First-principles data

RuSiO4 (I-4) / r²SCAN / enthalpy of formation -1.56 eV atom⁻¹
barium actinium titanium sulfide BaAcTiS$_4$ (P4/nmm, No. 129) / HSE / enthalpy of formation -2.08 eV atom⁻¹
YMg3AsP2 (P-3m1) / r2SCAN+rVV10 / enthalpy of formation -1.06 eV atom⁻¹
scandium iron silicide Sc$_4$FeSi (I422, No. 97) / r²SCAN / enthalpy of formation -0.30 eV atom⁻¹
lithium vanadium telluride LiVTe$_2$ (C2/m, No. 12) / r²SCAN / enthalpy of formation -0.79 eV atom⁻¹
ordered Zr$_{1.5}$Ti$_{0.5}$O$_3$ (R3, No. 146) / r²SCAN / enthalpy of formation -3.16 eV atom⁻¹
niobium molybdenum telluride Nb$_2$MoTe$_4$ (P-1, No. 2) / r2SCAN+rVV10 / enthalpy of formation -0.36 eV atom⁻¹
TiV2S7 (P-1) / HSE06+D3 / enthalpy of formation -1.05 eV atom⁻¹
lutetium copper sulfide LuCuS$_2$ (P2$_1$/c, No. 14) / r2SCAN+rVV10 / enthalpy of formation -1.54 eV atom⁻¹
PtSi$_2$As$_4$ (C2/m, No. 12) / r2SCAN+rVV10 / enthalpy of formation -0.29 eV atom⁻¹
chalcopyrite CuBSe$_2$ / r²SCAN / enthalpy of formation -0.19 eV atom⁻¹
calcium iridium oxide Ca$_3$IrO$_5$ (Amm2, No. 38) / r²SCAN / enthalpy of formation -2.42 eV atom⁻¹